Computed values

## 2H-MoTe2 [P63/mmc], -3% biaxial strain in the (0001) plane
PBEsol+DMFT results
computed band gap Eg: 0.71 eV
expt.: unstrained MoTe2 (2H, P63/mmc): band gap = 1.0 eV